First-principles data

Q: What does LAK on r2SCAN geometries give for R3m InGaZnO4 with 11.1% of the In atoms replaced by Hf (1.4×10²¹ cm⁻³) (crystalline, Ga and Zn in distinct layers, ordered neutral dopants, lattice constants fixed at pristine r2SCAN values, dopant site symmetry m, SOC neglected) (remark: not checked against measurements)?
A: The calculated E_C − E_V of the undoped host is 1.981 eV.

Task: estimate the HSE06 on r2SCAN geometries result for As-doped 4H-SiC (P6₃mc, 3.0×10²¹ cm⁻³, 6.25% of Si sites substituted) (charge-neutral periodic doping, quasicubic site bonded to 4 carbon atoms, cell fixed to the undoped r2SCAN lattice, dopant site symmetry 3m, no spin-orbit interaction) (remark: not checked against measurements).
Answer: calculated E_C − E_V of the undoped host 3.137 eV

Q: What does TASK on r2SCAN geometries give for SiGe (F-43m) with B on 3.12% of the Si sites (7.3×10²⁰ cm⁻³) (ordered alloy, periodic array of neutral dopants, at the undoped r2SCAN lattice, no spin-orbit coupling) (remark: not checked against measurements)?
A: The calculated E_C − E_V of the undoped host is 1.105 eV.

Q: What does DFT (r2SCAN) give for Si3Ge in the P-4m2 structure with 12.5% Ga occupancy of the Ge sublattice (1.5×10²¹ cm⁻³) (ordered alloy supercell, periodic charge-neutral doping, pristine r2SCAN lattice constants, SOC not included) (remark: not checked against measurements)?
A: The calculated E_C − E_V of the undoped host is 0.553 eV.

Task: estimate the LAK on r2SCAN+rVV10 geometries result for Nb-substituted 2H-WSe2 (P63/mmc, 2% of W replaced, N_Nb = 3.2×10²⁰ cm⁻³) (layered bulk, neutral dopants in a periodic supercell, undoped r2SCAN+rVV10 lattice parameters, without SOC) (remark: not checked against measurements).
Answer: calculated E_C − E_V of the undoped host 1.201 eV

Task: estimate the LAK on r2SCAN geometries result for InAs (F-43m) with Ge on 3.7% of the As sites (6.6×10²⁰ cm⁻³) (periodic array of neutral dopants, at the undoped r2SCAN+rVV10 lattice, no spin-orbit coupling) (remark: not checked against measurements).
Answer: calculated E_C − E_V of the undoped host 0.592 eV

Task: estimate the TASK on r2SCAN geometries result for R3m InGaZnO4 with 25% of the Ga atoms replaced by Ti (3.1×10²¹ cm⁻³) (crystal with separate Ga and Zn layers, neutral dopants in a periodic supercell, undoped r2SCAN lattice parameters, without SOC) (remark: not checked against measurements).
Answer: calculated E_C − E_V of the undoped host 2.669 eV

Q: What does DFT (r2SCAN) give for ZnO:Hf (P63mc, [Hf] = 2.6×10²¹ cm⁻³, 6.25% of Zn sites) (periodic charge-neutral doping, pristine r2SCAN lattice constants, SOC not included) (remark: not checked against measurements)?
A: The calculated E_C − E_V of the undoped host is 1.232 eV.

Q: What does HSE06 on r2SCAN geometries give for GaN:Ge (P63mc, [Ge] = 1.2×10²¹ cm⁻³, 2.78% of N sites) (periodic charge-neutral doping, pristine r2SCAN lattice constants, SOC not included) (remark: not checked against measurements)?
A: The calculated E_C − E_V of the undoped host is 3.199 eV and the calculated E_g(doped) − E_g(undoped), taken between host-like band edges is 0.218 eV.

Q: What does DFT (r2SCAN) give for β-phase Ga2O3 (C2/m) doped on Ga sites to Zr/(Zr + Ga) = 1.67 at.% (6.3×10²⁰ Zr atoms/cm³) (charge-neutral periodic doping, site bonded to 6 oxygen atoms, cell fixed to the undoped r2SCAN lattice, no spin-orbit interaction) (remark: not checked against measurements)?
A: The calculated E_C − E_V of the undoped host is 2.964 eV.

Q: What does HSE06 on r2SCAN geometries give for heavily tungsten-doped In2O3 (Ia-3) with 6.25% indium-site substitution (1.9×10²¹ cm⁻³) (ordered neutral dopants, site CN = 6 (O neighbors), undoped-host lattice (r2SCAN), site sym. 2, w/o SOC) (remark: not checked against measurements)?
A: The calculated E_C − E_V of the undoped host is 2.587 eV.

Task: estimate the LAK on r2SCAN geometries result for InGaZnO4 (R3m) with Sb on 6.25% of the In sites (7.7×10²⁰ cm⁻³) (crystal with Ga and Zn in separate layers, periodic array of neutral dopants, at the undoped r2SCAN lattice, no spin-orbit coupling) (remark: not checked against measurements).
Answer: calculated E_C − E_V of the undoped host 1.978 eV and calculated HOMO–LUMO gap of the doped supercell over the sampled k-points 0.837 eV

Task: estimate the TASK on r2SCAN geometries result for InAs (space group F-43m) doped with 6.6×10²⁰ cm⁻³ Ge occupying 3.7% of the In sublattice (non-SOC calculation, ordered array of charge-neutral dopants, undoped r2SCAN+rVV10 cell parameters) (remark: not checked against measurements).
Answer: calculated E_C − E_V of the undoped host 0.674 eV

Task: estimate the LAK on r2SCAN+rVV10 geometries result for 2H-MoTe2 (P63/mmc) with P on 2.08% of the Te sites (5.4×10²⁰ cm⁻³) (bulk layered crystal, periodic array of neutral dopants, at the undoped r2SCAN+rVV10 lattice, no spin-orbit coupling) (remark: not checked against measurements).
Answer: calculated E_C − E_V of the undoped host 0.942 eV

Task: estimate the HSE06 on r2SCAN geometries result for In2O3 (Ia-3) doped with scandium to 9.5×10²⁰ cm⁻³ (3.12% of the indium sites) (ordered neutral dopants, site CN = 6 (O neighbors), undoped-host lattice (r2SCAN), site sym. 2, w/o SOC) (remark: not checked against measurements).
Answer: calculated E_C − E_V of the undoped host 2.587 eV

Q: What does DFT (r2SCAN) give for SiGe (space group F-43m) doped with 7.3×10²⁰ cm⁻³ N occupying 3.12% of the Si sublattice (ordered alloy supercell, periodic charge-neutral doping, pristine r2SCAN lattice constants, SOC not included) (remark: not checked against measurements)?
A: The calculated E_C − E_V of the undoped host is 0.774 eV.

Task: estimate the LAK on r2SCAN+rVV10 geometries result for As-substituted 2H-WS2 (P63/mmc, 1% of S replaced, N_As = 3.7×10²⁰ cm⁻³) (layered bulk, neutral dopants in a periodic supercell, undoped r2SCAN+rVV10 lattice parameters, without SOC) (remark: not checked against measurements).
Answer: calculated E_C − E_V of the undoped host 1.193 eV

Task: estimate the TASK on r2SCAN+rVV10 geometries result for 2H-MoS2 (P63/mmc) with V on 2% of the Mo sites (3.7×10²⁰ cm⁻³) (bulk layered crystal, periodic array of neutral dopants, at the undoped r2SCAN+rVV10 lattice, no spin-orbit coupling) (remark: not checked against measurements; the band edge that is followed isn't the host's outermost in this method).
Answer: calculated E_C − E_V of the undoped host 1.226 eV

Q: What does LAK on r2SCAN geometries give for ZnO:Sr (P63mc, [Sr] = 1.2×10²¹ cm⁻³, 2.78% of Zn sites) (periodic charge-neutral doping, pristine r2SCAN lattice constants, SOC not included) (remark: not checked against measurements)?
A: The calculated E_C − E_V of the undoped host is 1.465 eV and the calculated HOMO–LUMO gap of the doped supercell over the sampled k-points is 1.540 eV.

Task: estimate the TASK on r2SCAN geometries result for SiGe (F-43m) with Ga on 1.56% of the Ge sites (3.7×10²⁰ cm⁻³) (ordered alloy, periodic array of neutral dopants, at the undoped r2SCAN lattice, no spin-orbit coupling) (remark: not checked against measurements).
Answer: calculated E_C − E_V of the undoped host 1.106 eV

Q: What does DFT (r2SCAN) give for 3C-SiC (F-43m) with B on 3.12% of the Si sites (1.5×10²¹ cm⁻³) (periodic array of neutral dopants, at the undoped r2SCAN lattice, no spin-orbit coupling) (remark: not checked against measurements)?
A: The calculated E_C − E_V of the undoped host is 1.720 eV.

Q: What does LAK on r2SCAN geometries give for InP (F-43m) with Sn on 3.7% of the In sites (7.3×10²⁰ cm⁻³) (periodic array of neutral dopants, at the undoped r2SCAN+rVV10 lattice, no spin-orbit coupling) (remark: not checked against measurements)?
A: The calculated E_C − E_V of the undoped host is 1.599 eV.

Task: estimate the TASK on r2SCAN geometries result for InGaZnO4 (R3m) with [Nb_Ga] = 7.7×10²⁰ cm⁻³ (6.25% of all Ga sites) (crystalline, Ga and Zn in distinct layers, ordered neutral dopants, lattice constants fixed at pristine r2SCAN values, dopant site symmetry m, SOC neglected) (remark: not checked against measurements).
Answer: calculated E_C − E_V of the undoped host 2.672 eV

Task: estimate the DFT (r2SCAN) result for InP (space group F-43m) doped with 3.1×10²⁰ cm⁻³ Se occupying 1.56% of the P sublattice (non-SOC calculation, ordered array of charge-neutral dopants, undoped r2SCAN+rVV10 cell parameters) (remark: not checked against measurements).
Answer: calculated E_C − E_V of the undoped host 1.076 eV